RPBE on rescaled r²SCAN geometries gives a free-standing (110) nanofilm (thickness 2.94 nm) of MoSi2 (No. 139) (13 atomic planes, ordered array of 5.6 O adatoms per nm² on the upper surface) (remark: not checked against measurements) an adsorption energy per O atom (against ½ O2, negative if bound, without zero-point energy) of -2.80 eV.